Q: What does r²SCAN+rVV10 give for the short-circuited TaN(111)/Pca2_1-Hf<sub>0.5</sub>Zr<sub>0.5</sub>O<sub>2</sub>(001)/TaN(111) heterostructure with each electrode terminated by its Ta plane (8 cation planes thick, ordered alloy, rock-salt TaN strained to fit the film, abrupt single-domain model, polarization counted from cubic fluorite, with 1/2 O removed and 1/2 N added for each outermost cation at its top interface, polarized away from the top interface, at the interface that the polarization points away from) (remark: not checked against measurements; an electrode reconstructed)?
A: The areal density of contacts from the film's Zr to the electrode's Ta is 12.6 per nm², the shortest length of contacts from the film's Zr to the electrode's Ta is 2.98 Å, the mean length of contacts from the film's Zr to the electrode's Ta is 3.48 Å, the areal density of contacts from the film's Hf to the electrode's Ta is 12.6 per nm², the shortest length of contacts from the film's Hf to the electrode's Ta is 2.99 Å and the mean length of contacts from the film's Hf to the electrode's Ta is 3.55 Å.